Computed values

* subsurface interstitial O under the stepped Ru(10-15) surface, the most weakly bound atom of an adsorbed layer of 14.8 O atoms/nm² (15 per cell), with the others left on the surface, most stable site up to 2.15 Å deep: BEEF-vdW on rescaled rev-vdW-DF2 geometries (remark: the same calculation in rev-vdW-DF2 missed its lab check on pure metals) ΔE vs. O(ads) 1.48 eV
* interstitial O atom just below the stepped (211) surface of iridium, the most weakly bound atom of an adsorbed layer of 15.1 O atoms/nm² (11 per cell), with the others left on the surface, most stable site up to 2.15 Å deep: RPBE on rescaled rev-vdW-DF2 geometries (remark: the same calculation in rev-vdW-DF2 missed its lab check on pure metals) ΔE vs. O(ads) -0.03 eV